r2SCAN meta-GGA gives an O atom (bonded to 3 In and 1 Ga; to 2 In and 1 Ga without the defect; 3.60 Å from the defect) at interstitial H (charge +1; as a hydroxyl; nearest metals In at 2.7 Å, Zn at 2.8 Å, In at 2.8 Å, In at 3.1 Å and In at 3.1 Å) in a-InGaZnO4 obtained at a quenching rate of 270 K ps⁻¹ (remark: such values missed their lab check; a learned potential made the glass; includes a lasting rearrangement of the glass) an oxygen-17 quadrupolar coupling C_Q of -3.07 MHz and an EFG asymmetry parameter η of 0.28. LAK on r²SCAN geometries predicts that an O atom (bonded to 4 In; 3.21 Å from the defect) at interstitial H (charge +1; as a hydroxyl; nearest metals In at 2.6 Å, In at 2.6 Å, In at 2.7 Å, In at 3.2 Å and In at 3.5 Å) in amorphous InGaZnO_x (In/Ga/Zn molar ratio 4/1/1) (remark: such values missed their lab check; a learned potential made the glass; the structure isn't a minimum in HSE06) has an oxygen-17 quadrupolar coupling C_Q of -1.67 MHz. LAK on r²SCAN geometries gives an O atom (bonded to 1 In, 1 Ga and 2 Zn; 2.86 Å from the defect) at an O vacancy (charge 0; the missing O was bonded to 2 In and 2 Zn; nearest metals Zn at 1.7 Å, In at 2.0 Å, In at 2.1 Å, Zn at 2.4 Å and In at 3.2 Å) in amorphous InGaZnO_x (In/Ga/Zn molar ratio 1/1/2) (remark: such values missed their lab check; a learned potential made the glass) an oxygen-17 quadrupolar coupling C_Q of -2.87 MHz. HSE06 on r²SCAN geometries predicts that an O atom (bonded to 4 Zn at 1.92 to 2.12 Å) (the higher in coupling of 2 such) in a-In-Zn-O (cation ratio In:Zn = 1:5) (undefected host, quenched structure no. 1) (remark: such values missed their lab check; a learned potential made the glass) has an oxygen-17 quadrupolar coupling C_Q of 3.13 MHz. r2SCAN meta-GGA predicts that an O atom (bonded to 3 Ga at 1.83 to 1.97 Å) in a-Ga-Zn-O (cation ratio Ga:Zn = 5:1) (undefected host, quenched structure no. 2) (remark: such values missed their lab check; a learned potential made the glass) has an oxygen-17 quadrupolar coupling C_Q of 4.97 MHz and an EFG asymmetry parameter η of 0.35. LAK on r²SCAN geometries predicts that an O atom (bonded to 1 In, 1 Ga and 2 Zn; 3.52 Å from the defect) at interstitial H (charge -1; as a hydroxyl; nearest metals Ga at 2.4 Å, Zn at 2.6 Å, In at 2.7 Å, In at 2.7 Å and Zn at 3.0 Å) in amorphous InGaZnO_x (In/Ga/Zn molar ratio 1/3/6) (remark: such values missed their lab check; a learned potential made the glass; metals trap two of the electrons, and in HSE06 such forms are almost never as stable as charge +1; the sign means little, as η is near 1) has an oxygen-17 quadrupolar coupling C_Q of 3.64 MHz.